## orthorhombic Co₃Cu₄(010) slab (space group Imm2, #44), 8.9 Å film
BLYP results
WF: 4.17 eV

## V2O3 (space group C2/m), (100) surface, 19.9 Å film
HSEsol results
WF: 5.15 eV
observed: V2O3 (R-3c): work function = 4.9 eV (photoemission spectroscopy)